{"compound": "HfTiZr4In4", "space_group": "P4/m", "method": "rVV10", "remark": "doubtful: it includes the strain energy of another functional's geometry", "formation energy per atom [eV atom⁻¹]": -0.06}
{"compound": "CO2-III", "space_group": "Cmce", "system": "+2.4% uniaxial strain along [100], other dimensions held", "method": "HSE06+D3", "computed bandgap energy [eV]": 8.33}
{"compound": "Hf4V2Ge5", "space_group": "Ibam", "method": "PET-OMat-S (machine-learned potential)", "V/N [Å^3/atom]": 17.0}
{"compound": "Pd3Si4", "space_group": "C2/m", "system": "ε_biax = +3% in the (100) plane, all other strains zero", "method": "r²SCAN", "avg. NN distance r_NN [Å]": 2.486, "minimum first-shell coordination distance d_min of Pd [Å]": 2.499, "distance from palladium to the furthest atom in its first coordination sphere [Å]": 2.794}
{"compound": "SrBaZrVO6", "space_group": "F-43m", "method": "vdW-DF-C09", "remark": "doubtful: it includes the strain energy of another functional's geometry", "formation energy per atom [eV atom⁻¹]": -3.38}
{"compound": "Ba2NdRuO6", "space_group": "Fm-3m", "method": "GGA-PBEsol", "V/N [Å^3/atom]": 14.5}
{"compound": "C12H10Cl2ZnN2O4", "space_group": "P-1", "method": "vdW-DF-cx", "remark": "doubtful", "hole effective mass (harmonic mean over directions) [m₀]": 1.451}
{"compound": "Ba3SrAu2O", "space_group": "C2/m", "system": "under uniaxial strain of +1% in the [010] direction", "method": "vdW-DF-cx", "mean density of states in a window of roughly ±0.2 eV centred on E_F [states/eV per atom]": 0.743}